{"compound": "a-InGaZnO₄ cooled at a rate of 3 × 10¹² K/s", "system": "O atom (bonded to 1 In, 1 Ga and 2 Zn; 3.27 Å from the defect) at an O vacancy (charge 0; the missing O was bonded to 2 In and 1 Ga; nearest metals In at 1.4 Å, In at 2.3 Å, Ga at 2.4 Å, In at 3.1 Å and Zn at 3.2 Å)", "method": "r2SCAN meta-GGA", "remark": "not checked against measurements; a learned potential made the glass; with the core hole its sign may differ", "initial-state oxygen 1s core-electron binding energy minus its mean value in the film without defects [eV]": -0.07, "initial-state ΔBE(O 1s) vs. the same atom without the defect [eV]": 0.05}